DFT results

crystal  space group  case  method  density of states within about 0.2 eV of the Fermi energy [states/eV per atom]  strain energy [meV/atom]  average in-plane stress (tensile positive) [GPa]
Zn4Ni3Cu  I4/mmm  +1.6% biaxial strain in the (001) plane  r²SCAN  0.426  2.306  1.206
HfTi4CN4  R3m  -0.75% biaxial strain in the (0001) plane  LDA  0.348  1.952  -4.276